Calculated properties

| Formula | Space group | System | Method | Remark | Result |
|---|---|---|---|---|---|
| Sc4AsSb3 | #65 | neutral interstitial H atom (H_i), 32-atom host supercell, chemical potentials taken from the elemental phases | r²SCAN+D3(BJ)-ATM | - | defect formation energy 1.01 eV |
| MoNi5 | #65 | (100)-oriented surface, 5.3 Å thick film | DFT-HSE06 | - | electron work function 4.68 eV |
| HfSc2Ru2Ga | #139 | - | DFT-PBEsol | - | bulk modulus B_0 141 GPa |
| CaPd4Bi2 | P42/mnm | - | TM | doubtful: it includes the strain energy of another functional's geometry | formation energy from the elements -0.42 eV per atom |